Crystal, Symmetry, Case, Method, Remark, Ionization potential (IP) [eV], measured
ordered SnS0.5Se1.5, Cm, "2D form, 3-layer", HSE06@PBE, doubtful, 6.3, -
chalcopyrite In0.5Ga0.5P (110) surface, -, slab thickness = 6.0 Å, PBE, -, 5.3, -
B1 lead selenide (110) surface, -, slab thickness = 19.8 Å, LDA, -, 4.8, -
InGaZnO4, R3m, "(11-20) surface, 5.0 Å film", vdW-DF, "doubtful: the cells may differ in a second way, such as a distortion that only some of them made, so their differences needn't come from the stated change", 5.9, -
zinc blende indium nitride (110) surface, -, slab thickness = 14.1 Å, revTPSS, -, 5.2, -
InScO3 (100) surface, C2/m, slab thickness = 11.5 Å, LDA, -, 6.5, -
CuPt-ordered Ga2PAs, R3m, "(11-20) surface, 5.8 Å film", HSE06@PBE, -, 5.5, -
magnesium selenide, -, "(11-20)-oriented film, about 8 Å thick, with sulfur in place of the outermost selenium", r2SCAN, -, 6.6, -
ordered Ga0.5Al0.5As0.5Sb0.5 (11-20) surface, P3m1, slab thickness = 6.2 Å, LDA, -, 5.3, -
ordered InSe0.5S0.5, P-3m1, "2D form, 2-layer", HSEsol, -, 6.3, -
Sc2AlN3 (10-10) surface, P-3m1, slab thickness = 8.0 Å, vdW-DF, -, 3.7, -
ordered Hf0.5Ti0.5O2 (001) surface, C2/m, slab thickness = 19.5 Å, PBE, -, 8.4, -
MoSeTe, P-3m1, "2D form, 4-layer", PBE+D3(BJ), -, 4.1, -
ordered W0.5Mo0.5S1.5Se0.5, -, 2D form, WC, doubtful, 5.9, -
ordered CdS0.5Te0.5 (11-20) surface, R3m, slab thickness = 6.7 Å, PBE, -, 5.5, -
TlSe-type thallium indium ditelluride (101) surface, -, slab thickness = 10.7 Å, PW91, -, 4.5, -
Li2CrO3 (010) surface, Cc, slab thickness = 8.4 Å, LDA, -, 5.0, -
ordered InP0.5Sb0.5 (11-20) surface, P3m1, slab thickness = 13.3 Å, PBE, -, 4.7, -
α-HAlO2 (010) surface, -, slab thickness = 5.7 Å, HSE06@PBE, -, 8.5, -
1T-platinum diselenide, P-3m1, "2D form, 2-layer", rev-vdW-DF2, -, 5.1, -
orthorhombic lithium magnesium nitride (001) surface, -, slab thickness = 10.0 Å, PBEsol, -, 2.9, -
wurtzite cadmium selenide (10-10) surface, P63mc, slab thickness = 7.4 Å, PBE, -, 5.7, "CdSe (wurtzite, P63mc): ionisation energy = 6.62 eV (photothreshold)"
ordered WSe1.5S0.5, Cm, "2D form, 2-layer", PBE+D3(BJ), doubtful, 5.0, -
α-NaS, P-62m, "(10-10) surface, 17.7 Å film", PBE, -, 3.8, -
GaAlNAs (11-20) surface, R3m, slab thickness = 3.6 Å, PBEsol, -, 5.6, -
silica (110) surface, I-4, slab thickness = 12.5 Å, LDA, -, 8.4, SiO2 (amorphous): ionisation energy = 9.4 eV
SnGe2S3 (11-20) surface, P3m1, slab thickness = 7.7 Å, HSE06, -, 5.1, -
BN, Fmm2, "sheet, 4 layers", r2SCAN, -, 5.9, -
wurtzite GaAs, P63mc, "(10-10) surface, 3.4 Å film", revPBE+D3(BJ), -, 5.1, "GaAs (F-43m): ionisation energy = 5.4 eV (clean surface prepared in UHV, approximate)"
zinc blende boron phosphide (110) surface, -, slab thickness = 19.2 Å, r2SCAN, -, 5.7, -
ordered Cd0.5Hg0.5S0.5Se0.5 (11-20) surface, R3m, slab thickness = 6.4 Å, HSE03, -, 6.0, -
hexagonal germanium dioxide (0001) surface, -, slab thickness = 5.7 Å, HSE06, -, 9.3, -